Calculated properties

LDA gives orthorhombic TaV2W3 (Cmmm) (uniaxially strained by +1.5% along [100]) a V/N of 14.9 Å³/atom.